amorphous InGaZnO4 with a low mass density of 5.24 g cm⁻³, O atom (bonded to 1 In, 1 Ga and 2 Zn; 3.87 Å from the defect) at interstitial H (charge +1; as a hydroxyl; nearest metals Zn at 2.7 Å, Zn at 2.7 Å, Zn at 2.7 Å, Zn at 3.5 Å and In at 3.8 Å); r2SCAN (remark: such values missed their lab check; a learned potential made the glass; the sign means little, as η is near 1); nuclear quadrupole coupling constant C_Q of ¹⁷O: -3.01 MHz; EFG asymmetry parameter η: 0.95
a-InGaZnO (In:Ga:Zn = 10:1:1), O atom (bonded to 2 In and 2 Zn at 1.92 to 2.43 Å), non-defective cell, melt-quench realization 2; r2SCAN (remark: such values missed their lab check; a learned potential made the glass); nuclear quadrupole coupling constant C_Q of ¹⁷O: 2.98 MHz; EFG asymmetry parameter η: 0.89
amorphous In-Zn oxide (In:Zn = 1:2), O atom (bonded to 2 In and 2 Zn; 3.41 Å from the defect) at an O vacancy (charge +2; the missing O was bonded to 4 In; nearest metals In at 2.1 Å, In at 2.2 Å, In at 2.4 Å, In at 2.8 Å and Zn at 3.0 Å); HSE06 on r²SCAN geometries (remark: such values missed their lab check; a learned potential made the glass; includes a lasting rearrangement of the glass); nuclear quadrupole coupling constant C_Q of ¹⁷O: 2.32 MHz
amorphous In-Ga-Zn oxide (In:Ga:Zn = 1:1:2), O atom (bonded to 1 Ga and 3 Zn; 3.19 Å from the defect) at interstitial H (charge -1; as a hydroxyl; nearest metals Zn at 2.4 Å, Zn at 2.5 Å, Zn at 2.6 Å, In at 2.8 Å and Zn at 3.1 Å); HSE06 on r²SCAN geometries (remark: such values missed their lab check; a learned potential made the glass; it may ionize in a larger cell; metals trap two of the electrons, and in HSE06 such forms are almost never as stable as charge +1); nuclear quadrupole coupling constant C_Q of ¹⁷O: 4.03 MHz
a-InGaZnO (In:Ga:Zn = 4:2:3), O atom (bonded to 2 In, 1 Ga and 1 Zn; 3.26 Å from the defect) at an O vacancy (charge 0; the missing O was bonded to 3 In and 1 Zn; nearest metals Zn at 1.8 Å, In at 2.1 Å, In at 2.6 Å, In at 2.7 Å and Ga at 3.1 Å); HSE06 on r²SCAN geometries (remark: such values missed their lab check; a learned potential made the glass); nuclear quadrupole coupling constant C_Q of ¹⁷O: -3.02 MHz
amorphous Ga-Zn oxide (Ga:Zn = 1:2), O atom (bonded to 1 Ga and 3 Zn; 3.94 Å from the defect) at an O vacancy holding one H (charge +1; as H on metal; the missing O was bonded to 2 Ga and 1 Zn; nearest metals Ga at 1.8 Å, Zn at 1.9 Å, Zn at 2.5 Å, Ga at 3.2 Å and Zn at 3.6 Å); r2SCAN (remark: such values missed their lab check; a learned potential made the glass; includes a lasting rearrangement of the glass); nuclear quadrupole coupling constant C_Q of ¹⁷O: -0.95 MHz; EFG asymmetry parameter η: 0.31
a-InGaZnO (In:Ga:Zn = 5:1:3), O atom (bonded to 2 In and 1 Zn; 3.02 Å from the defect) at an O vacancy holding two H (charge 0; as two H on metals; the missing O was bonded to 3 In and 1 Zn; nearest metals In at 1.9 Å, In at 2.5 Å, In at 2.5 Å, Zn at 2.6 Å and In at 3.6 Å); HSE06 on r²SCAN geometries (remark: such values missed their lab check; a learned potential made the glass); nuclear quadrupole coupling constant C_Q of ¹⁷O: 4.88 MHz
a-InGaZnO (In:Ga:Zn = 2:1:1), O atom (bonded to 2 In, 1 Ga and 1 Zn; 2.78 Å from the defect) at an O vacancy (charge 0; the missing O was bonded to 1 In, 1 Ga and 1 Zn; nearest metals Ga at 1.5 Å, In at 1.9 Å, Zn at 2.5 Å, Ga at 3.4 Å and Zn at 3.5 Å); LAK on r²SCAN geometries (remark: such values missed their lab check; a learned potential made the glass; the sign means little, as η is near 1); nuclear quadrupole coupling constant C_Q of ¹⁷O: 2.36 MHz
amorphous In-Zn oxide (In:Zn = 5:1), O atom (bonded to 2 In and 1 Zn at 1.93 to 2.13 Å), defect-free, quenched sample 1; HSE06 on r²SCAN geometries (remark: such values missed their lab check; a learned potential made the glass); nuclear quadrupole coupling constant C_Q of ¹⁷O: 5.20 MHz
a-InGaZnO (In:Ga:Zn = 1:3:2), O atom (bonded to 2 In, 1 Ga and 1 Zn; 3.76 Å from the defect) at interstitial H (charge -1; as a hydroxyl; nearest metals Zn at 2.4 Å, In at 2.7 Å, In at 2.8 Å, Ga at 2.8 Å and Ga at 3.0 Å); r2SCAN (remark: such values missed their lab check; a learned potential made the glass; it may ionize in a larger cell; metals trap two of the electrons, and in HSE06 such forms are almost never as stable as charge +1; the sign means little, as η is near 1); nuclear quadrupole coupling constant C_Q of ¹⁷O: -2.90 MHz; EFG asymmetry parameter η: 0.90